HSE06 predicts that F_S–O_S in molybdenite (MoS2) (P6_3/mmc) (2H, expt. lattice constants, q = 0, Cs defect symmetry) has a mean O–Mo distance (defect O to 3 Mo neighbours) of 2.028 angstrom and a mean F–Mo distance (defect F to 2 Mo neighbours) of 2.137 angstrom.